YBaCuRuO5 in P4mm
functional: DFT-PBEsol
magnetization M: 0.04 Bohr magnetons per atom

MgSn5O6 in P4mm, +1.5% biaxial strain in the (001) plane, other dimensions held
functional: PBE+D3(BJ)
calculated E_g: 0.73 eV

SnPbTe2 in P4/mmm, uniaxial strain ε = +0.8% along [001]
functional: DFT-PBEsol
strain-induced change in total energy: 0.797 meV per atom
uniaxial normal stress (compression negative): 0.985 GPa

TiWO4 in Pmmm
functional: SCAN
remark: doubtful: it includes the strain energy of another functional's geometry
formation energy from the elements: -2.62 eV atom⁻¹

Ti2ZrHfO8 in Pm
functional: DFT-HSE06
calculated E_g: 4.54 eV

rock-salt hafnium carbide, under uniaxial strain of +2% in the [001] direction, other dimensions fixed
functional: PBE+SOC
calculated E_g: 0.00 eV

Al2W in Fm-3m, lattice fixed to that of TaAl2
functional: DFT-PBE
lowest zone-centre optic mode frequency (negative when imaginary): 219.0 1/cm

FeAgK2F6 in Fm-3m, uniaxial strain ε = +1% along [111]
functional: DFT-PBE
remark: not the ground state
average volume per atom: 16.7 Å3/atom

ZrHfPbBaO6 in Pmmm
functional: DFT-PBEsol
remark: doubtful
effective mass of electrons: 0.65 m₀

WMoSi2C4 in P3m1, P3m1 order with 10% unlike pairs
functional: WC
remark: doubtful: it includes the strain energy of another functional's geometry
energy per atom referenced to the P3m1-ordered phase with 20% unlike pairs: 14.80 meV per atom

ordered Sc0.5In0.5N in R-3m, under uniaxial strain of +4.5% in the [1-100] direction, other dimensions fixed
functional: DFT-PBE
effective mass of electrons: 0.19 m₀

CdS (cadmium sulfide) in F-43m, lattice fixed to that of CdSe
functional: SevenNet-l3i5 (machine-learned potential)
compression modulus: 27 GPa
experimental value: unstrained CdS (P63mc): bulk modulus = 62 GPa

Co2CaNaF7 in Imma
functional: PBE+U
formation energy from the elements: -3.00 eV atom⁻¹

chalcopyrite AgGaSe2 in I-42d
functional: revTPSS
calculated min. direct gap: 0.439 eV
experimental value: band gap = 1.83 eV (chalcopyrite, 300 K)

Pb3SO6 in Cmcm
functional: rev-vdW-DF2
effective mass of electrons: 0.83 m₀

ordered Hf0.25Ti0.75O2 in Cm, (001)-plane biaxial strain: -2.25%
functional: DFT-PBE
average volume per atom: 12.7 Å3/atom

ordered LaCl1.5I1.5 in Amm2, uniaxial strain ε = -0.75% along [100]
functional: PBE+D3(BJ)
strain-induced change in total energy: 0.260 meV per atom
uniaxial normal stress (compression negative): -0.358 GPa

Hf2NS in P4/mmm
functional: PBE+SOC
DOS within ~0.2 eV of E_F: 0.516 states/eV per atom
average v_F: 8.000 10⁵ m/s

ordered Mg0.75Zn0.25O in Pm-3m
functional: WC
compression modulus: 165 GPa

NbPb2ScO6 in Amm2
functional: DFT-r2SCAN
remark: doubtful
effective mass of electrons: 0.98 m₀

AlB3P4 in P-43m, uniaxial strain ε = +4.5% along [111]
functional: DFT-HSE06
calculated min. direct gap: 1.285 eV

cubic lanthanum dihydride
functional: PET-OMat-S (machine-learned potential)
polycrystalline longitudinal sound velocity: 4.466 km s⁻¹
isotropic aggregate V_S: 2.460 km s⁻¹
Debye temperature Θ_D from the average sound velocity: 330.6 K
experimental value: Debye temperature = 243 K

Ni2CoRu2Si10 in R3m, P = 4 GPa
functional: DFT-PBEsol
average volume per atom: 13.3 Å3/atom

AlGa4As4Sb in Imm2, under uniaxial strain of -3.6% in the [001] direction, other dimensions fixed
functional: GW (G0W0 from PBEsol)
calculated min. direct gap: 0.977 eV